First-principles data

Formula & Symmetry & System & Functional & Remark & Result \\
\hline
intermetallic Nb$_2$Ni$_7$(001) & C2/m & d$_{slab}$ = 11.7 Å & HSE06 & - & electronic density of states near the Fermi level (within about 0.2 eV) 0.541 states/eV per atom \\
intermetallic YCo$_2$Ni$_2$Sn$_6$ & Fmm2 & - & PBEsol & - & electronic density of states near the Fermi level (within about 0.4 eV) 0.590 states/eV per atom; YCo$_4$Sn$_6$–YNi$_4$Sn$_6$ mixing energy (I$\bar{4}$2m endmembers as reference) 1.227 meV atom⁻¹ \\
intermetallic Au$_2$Ag$_3$In$_2$ & C2/m & - & PBEsol & - & electronic density of states near the Fermi level (within about 0.4 eV) 0.264 states/eV per atom \\
intermetallic Ti$_3$Nb & Amm2 & - & SevenNet-l3i5 (machine-learned potential) & doubtful: it relaxed to a cell whose proportions differ from the given one's by over 8% & atomic volume 17 Å3/atom \\
intermetallic TiAl$_5$(010) & C2/m & d$_{slab}$ = 12.8 Å & rev-vdW-DF2 & doubtful: it includes the strain energy of another functional's geometry & specific surface energy 1.0 J/m^2 \\
TaTi$_3$Ru$_2$Rh$_2$Co$_4$Al$_4$ & Fmm2 & - & PBEsol+DMFT & - & largest persistent d-electron local moment in the paramagnet 0.375 μB; largest instantaneous d-shell magnetic moment 1.549 μB; effective mass enhancement 1.487 \\
intermetallic Ti$_5$Ga$_{11}$ & P4mm & Nb$_{\mathrm{Ti}}$ center (site 5 of 5), Nb doping level: 10% & r2SCAN & - & a-axis lattice constant 3.860 Å; c lattice constant 16.55 Å; average distance from the dopant site to its 12 nearest neighbors 2.835 Å; ΔV/V (per-atom volumes) 0.158 % \\
intermetallic Ir$_5$InAl$_4$ & P4/mmm & - & PET-MAD-S 1.6 (machine-learned potential) & - & atomic volume 14 Å3/atom \\